Calculated properties

- bare W(110), Cl atom (bonded to Ta, and to 2 W of the surface; one of 2 alike) of intact adsorbed TaCl5, coverage 0.88 per nm²: r2SCAN on r2SCAN+rVV10 geometries (remark: partly dissociated, with a bond stretched by over 18%; at best metastable, as a reacted form is lower) Bader charge of Cl (ground state) -0.64 e, Bader charge of Cl (with the core hole, counting its charge) -0.10 e, adsorbate's gain of Bader electrons with the core hole (which overstates the charge transfer) 0.59
- F diffusion along the Σ3(112)[1-10] symmetric tilt GB in fcc Rh: DFT-PBEsol (remark: the same calculation in r2SCAN missed its lab check) activation energy including any defect formation (along [1-10]) 0.79 eV, activation energy including any defect formation (along [11-1]) 2.54 eV, activation energy in the easiest direction minus the bulk's -1.68 eV, activation energy in the easiest direction minus the bulk's, plus the segregation energy -2.71 eV
- amorphous In-Ga-Zn oxide (In:Ga:Zn = 2:1:2), In atom (bonded to 4 O; 2.99 Å from the defect) at interstitial H (charge -1; as H on metal; nearest metals Zn at 1.6 Å, Ga at 2.9 Å, In at 3.0 Å, Zn at 3.0 Å and In at 3.5 Å): DFT-r2SCAN (remark: such values missed their lab check, which had only other elements; a learned potential made the glass; usually not the lowest form at this charge) quadrupole coupling C_Q of ¹¹⁵In -310 MHz, field-gradient asymmetry η 0.20
- interstitial O near the interface of amorphous Al2O3 on amorphous In3GaZn2O8, 1.4 Å into the amorphous Al2O3 from interface 2, bonded to 1 Al + 2 O at charge +2, bonded to 3 Al + 1 In at charge -2: DFT-HSE06 (remark: one site in one model) net spin moment (charge state -1) 1 μB, length of the O atom's shortest bond, to Al (charge state -1) 1.847 Å, intrinsic atomic orbital (IAO) charge of the O atom (charge state -1) -0.84 e, largest Hirshfeld spin of one atom, on O (charge state -1) 0.71 μB
- the reaction SiH3CH3* → CH3* + SiH3* on Ni/Si-terminated NiSi(111) precovered with 1.9 (Cp) per nm², 1.54 nm² cell: harmonic transition-state theory on RPBE//rev-vdW-DF2 (remark: an adsorbed state may be short-lived; only an estimate, as no saddle converged) log10 of the forward rate constant in s⁻¹ (200 °C) -3.1, log10 of the forward rate constant in s⁻¹ (300 °C) -0.7, log10 of the forward rate constant in s⁻¹ (400 °C) 0.9
- MoS₂, molybdenum recoil atom, 2H polytype, bonded to 6 S, 150-atom cell at 0 K, at r2SCAN+rVV10's lattice, kicked about 3° off [0001], 48° from pointing at a bonded neighbour, on a line that passes 0.2 Å from the S atom 4.7 Å ahead: r2SCAN molecular dynamics (remark: not checked against measurements; run without spin, though a magnetic state lies lower) energy stored in the relaxed damage (after a recoil of 15.7 eV) 7.30 eV
- rhombohedral LaAlO3 (R-3c), N on O's site, net spin 2 μB at charge +1 and 1 μB at charge 0: DD-r2SCAN (remark: one charge is never the lowest (negative U); the spin is unsure; the carrier changes its orbital on the way; from an extrapolated curve; such barriers missed their lab check, and real ones can be far lower) classical capture barrier from the configuration-coordinate curves (electron capture at charge +1) 2.45 eV
- Se-for-anion substituted Pca21 Hf₀.₅Zr₀.₅O₂, 6.25% of the anion sites, stress-free, one quasi-random Hf16Zr16O60Se4 cell, single domain, axis 1 the long one and 3 along the polarization as counted from fluorite: DFT-HSE06 (remark: not checked against measurements) piezoelectric constant e33 -1.06 C/m², piezoelectric constant e31 -1.58 C/m², piezoelectric constant e32 -2.31 C/m², piezoelectric constant e15 -0.42 C/m², piezoelectric constant e24 0.46 C/m²